We ran r²SCAN on the fcc Cu(111) / CsCl-type NiAl(110) junction (listed from the bottom up, matched at 20:9 surface cells, strained by up to 2%, each crystal's close-packed rows turned from the last one's by 14°) (remark: an idealized interface) and found that its net Bader charge per unit area of the lower Cu is -3.3 e/nm² and its net charge per unit area of the upper NiAl from Bader analysis is 3.3 e/nm².
When the fcc Cu(111) / 11 atomic planes of Ta-terminated WC-type TaN(0001) / fcc Cu(111) junction (bottom/middle/top, surface cell ratio 4:3:4, ε_max = 0.4%, in-plane rotation of close-packed rows between adjacent crystals 30° (lower interface), 30° (upper interface), leads co-oriented) is calculated with r²SCAN (remark: an idealized interface), the net Bader charge per unit area of the lower Cu is -3.6 e/nm², the total Bader net charge of the TaN divided by cross-sectional area is 7.2 e/nm² and the σ_Bader(Cu, top) is -3.6 e/nm².